{"compound": "w-AlN", "system": "Hf_Al-O_N, charge -2, atom: Al with 1 O at 1.88 Å and 3 N at 1.95 to 1.97 Å, 1.9 Å from the defect", "method": "PBEsol ΔSCF on r²SCAN geometries", "remark": "such values missed their lab check, which had only other elements", "binding-energy shift of the Al 2p photoemission peak from its position in the defect-free material [eV]": -1.36}
{"compound": "amorphous Al2O3 between TiN(001) electrodes", "system": "Al atom (bonded to 3 O at 1.84 to 1.87 Å; 1.6 Å from the defect's centre; 3.6 Å into the amorphous Al2O3 from the electrode's outer plane) at an O vacancy (2.2 Å into the amorphous Al2O3 from the electrode's outer plane) in a stack", "method": "PBEsol ΔSCF on r²SCAN geometries", "remark": "atoms' shifts narrowly missed their lab check; one small model of the interface; the stack has a lower, rebuilt form; the frozen core made Al's shifts 12% off in test molecules", "Al 2p core-level shift relative to the same atom in the defect-free structure [eV]": -0.96, "Al 2p initial-state shift referenced to the same atom without the defect [eV]": -0.07, "final-state (screening) contribution to the Al 2p binding energy shift relative to the same atom in the defect-free structure [eV]": -0.89}
{"compound": "amorphous Al2O3 film with TaN(001) top and bottom electrodes and 4.8 × 10¹⁴ cm⁻² of extra oxygen", "system": "Al atom (bonded to 5 O at 1.93 to 2.13 Å and 1 C at 1.94 Å; bonded to the added C; 4.0 Å into the amorphous Al2O3 from the electrode's outer plane) at C on O's site (2.1 Å into the amorphous Al2O3 from the electrode's outer plane) in a stack", "method": "r²SCAN ΔSCF", "remark": "atoms' shifts narrowly missed their lab check; one small model of the interface; the stack has a lower, rebuilt form; the shift's zero is unsure by a few tenths of an eV; the frozen core made Al's shifts 12% off in test molecules", "EB(Al 2p) − ⟨EB⟩(Al 2p in defect-free amorphous Al2O3, 3–5.5 Å from the metal) [eV]": -0.87}
{"compound": "Si3N4/Al0.25Ga0.75N system (polar Al0.25Ga0.75N orientations)", "system": "Al atom (bonded to 3 N at 1.80 to 2.06 Å and 1 Si at 2.55 Å; 2.7 Å from the defect's centre; 0.6 Å into the Al0.25Ga0.75N from the interface at the N face (000-1) of Al0.25Ga0.75N) at an N vacancy (charge -1; 3.3 Å into the Al0.25Ga0.75N from the interface at the N face (000-1) of Al0.25Ga0.75N) in a stack", "method": "HSE06 ΔSCF", "remark": "atoms' shifts narrowly missed their lab check; one small model of the interface; the frozen core made Al's shifts 12% off in test molecules", "Al 2p core-level shift relative to the same atom in the defect-free structure [eV]": -0.98}
{"compound": "4H-SiC(0001)/Al2O3 interface structure", "system": "Al atom (bonded to 2 O at 1.77 to 1.78 Å and 1 C at 1.97 Å; 1.9 Å from the defect's centre; 1.1 Å into the amorphous Al2O3 from the interface at the C face (000-1) of 4H-SiC) at an O vacancy (charge 0; 1.8 Å into the amorphous Al2O3 from the interface at the C face (000-1) of 4H-SiC) in a stack", "method": "HSE06 ΔSCF", "remark": "atoms' shifts narrowly missed their lab check; one small model of the interface; the frozen core made Al's shifts 12% off in test molecules", "Al 2p core-level shift relative to the same atom in the defect-free structure [eV]": -0.29}
{"compound": "SiO2/Al0.25Ga0.75N system (polar Al0.25Ga0.75N orientations)", "system": "Al atom (bonded to 1 F at 1.67 Å and 3 N at 1.86 to 1.89 Å; bonded to the added F; 0.9 Å into the Al0.25Ga0.75N from the interface at the metal face (0001) of Al0.25Ga0.75N) at a Ga dangling bond (backed by three N) with added F (charge 0; at the interface at the metal face (0001) of Al0.25Ga0.75N) in a stack", "method": "r²SCAN ΔSCF on HSE06 geometries", "remark": "atoms' shifts narrowly missed their lab check; one small model of the interface; the passivant doesn't stay bonded at the defect; the defect has rebonded away from its first site; the frozen core made Al's shifts 12% off in test molecules", "Al 2p core-level shift relative to the same atom in the defect-free structure [eV]": -1.01}
{"compound": "Al2O3 on the cation-terminated In0.5Ga0.5As(001) surface", "system": "Al atom (bonded to 4 O at 1.75 to 1.79 Å; 1.9 Å from the defect's centre; 3.3 Å into the amorphous Al2O3 from the interface) at an O vacancy (charge 0; 1.7 Å into the amorphous Al2O3 from the interface) in a stack", "method": "r²SCAN ΔSCF on HSE06 geometries", "remark": "atoms' shifts narrowly missed their lab check; one small model of the interface; the alloy is an ordered stand-in; includes a wider rearrangement of the stack; its carriers may lie in a trap of the stack's own; the frozen core made Al's shifts 12% off in test molecules", "Al 2p core-level shift relative to the same atom in the defect-free structure [eV]": 0.95}
{"compound": "rhombohedral LaAlO3", "space_group": "R-3c", "system": "Mg_Al-v_O, charge +1, atom: Al with 5 O at 1.77 to 1.87 Å, 2.1 Å from the defect", "method": "PBEsol ΔSCF on r²SCAN geometries", "remark": "such values missed their lab check, which had only other elements", "binding-energy shift of the Al 2p photoemission peak from its position in the defect-free material [eV]": 0.24}
{"compound": "amorphous Al2O3 between W(110) electrodes with 6.2 more O per nm²", "system": "Al atom (bonded to 3 O at 1.73 to 1.78 Å and 1 N at 1.84 Å; bonded to the added N; 3.0 Å into the amorphous Al2O3 from the electrode's outer plane) at N on O's site (1.2 Å outside the electrode's outer plane) in a stack", "method": "PBEsol ΔSCF on r²SCAN geometries", "remark": "atoms' shifts narrowly missed their lab check; one small model of the interface; the stack has a lower, rebuilt form; the shift's zero is unsure by a few tenths of an eV; the frozen core made Al's shifts 12% off in test molecules", "EB(Al 2p) − ⟨EB⟩(Al 2p in defect-free amorphous Al2O3, 3–5.5 Å from the metal) [eV]": -1.07, "Al 2p ΔBE, initial-state part (ref. mean line 3–5.5 Å from the metal in defect-free a-Al2O3) [eV]": -0.90, "Al 2p final-state shift relative to the mean line of defect-free amorphous Al2O3 between 3 and 5.5 Å from the metal [eV]": -0.17}
{"compound": "Al2O3 on Si(001)", "system": "Al atom (bonded to 5 O at 1.86 to 1.98 Å; 1.8 Å from the defect's centre; 4.8 Å into the amorphous Al2O3 from the interface) at an O vacancy (charge 0; 4.3 Å into the amorphous Al2O3 from the interface) in a stack", "method": "PBEsol ΔSCF on HSE06 geometries", "remark": "atoms' shifts narrowly missed their lab check; one small model of the interface; the frozen core made Al's shifts 12% off in test molecules", "Al 2p core-level shift relative to the same atom in the defect-free structure [eV]": -0.13, "Al 2p initial-state shift referenced to the same atom without the defect [eV]": 0.27, "final-state (screening) contribution to the Al 2p binding energy shift relative to the same atom in the defect-free structure [eV]": -0.40}
{"compound": "monolayer WSe2 capped with amorphous Al2O3", "system": "Al atom (bonded to 6 O at 1.81 to 2.08 Å; 2.0 Å from the defect's centre; 3.4 Å into the amorphous Al2O3 from the interface) at an O dangling bond (backed by one Al) (charge -1; 1.7 Å into the amorphous Al2O3 from the interface) in a stack", "method": "HSE06 ΔSCF on HSE06+D3(BJ) geometries", "remark": "atoms' shifts narrowly missed their lab check; one small model of the interface; includes a wider rearrangement of the stack; a bond of the stack has broken; the defect has rebonded away from its first site; the frozen core made Al's shifts 12% off in test molecules", "Al 2p core-level shift relative to the same atom in the defect-free structure [eV]": -0.20}
{"compound": "amorphous Al2O3 on amorphous InGaZnO4", "system": "Al atom (bonded to 1 F at 1.76 Å and 4 O at 1.78 to 2.03 Å; bonded to the added F; 0.7 Å into the amorphous Al2O3 from the interface) at an O vacancy with added H and F (charge +2; 0.6 Å into the amorphous InGaZnO4 from the interface) in a stack", "method": "HSE06 ΔSCF", "remark": "atoms' shifts narrowly missed their lab check; one small model of the interface; includes a wider rearrangement of the stack; an unsure alignment; the frozen core made Al's shifts 12% off in test molecules", "Al 2p chemical shift from the average binding energy in the bulk-like region of the amorphous Al2O3 in the absence of the defect [eV]": 0.94}
{"compound": "Al2O3 on GaN(0001)", "system": "Al atom (bonded to 1 H at 1.62 Å and 4 O at 1.86 to 1.91 Å; bonded to the added H; 4.3 Å into the amorphous Al2O3 from the interface at the Ga face (0001) of GaN) at interstitial H (charge -1; 5.2 Å into the amorphous Al2O3 from the interface at the Ga face (0001) of GaN) in a stack", "method": "HSE06 ΔSCF", "remark": "atoms' shifts narrowly missed their lab check; one small model of the interface; the glass has partly ordered; atoms move off their sites; the frozen core made Al's shifts 12% off in test molecules", "Al 2p chemical shift from the average binding energy in the bulk-like region of the amorphous Al2O3 in the absence of the defect [eV]": -1.26}
{"compound": "sapphire (Al2O3)", "system": "Ir_i, charge +3, atom: Al with 6 O at 1.85 to 1.94 Å, 1 Ir at 2.26 Å and 1 Al at 2.29 Å, part of the defect", "method": "HSE06 ΔSCF on r²SCAN geometries", "remark": "such values missed their lab check, which had only other elements; metastable, as the same atoms form a lower defect", "binding-energy shift of the Al 2p photoemission peak from its position in the defect-free material [eV]": 1.59}